Calculated properties

Formula; Method; Remark; Nearest-neighbor Zr distance at the saddle point of the minimum-barrier hop [Å]; Vertical distance above the clean surface's outermost atom at the saddle of the minimum-barrier hop [Å]; Bader charge at the transition state for the most favourable hop [e]; Absolute value of the Hirshfeld-projected spin moment on the adatom, easiest-hop TS [μ_B]
individual Ru atom on an uncovered ZrN(100) substrate; r²SCAN+rVV10; the program warned about an electronic state; 2.49; 1.86; -0.63; 1.79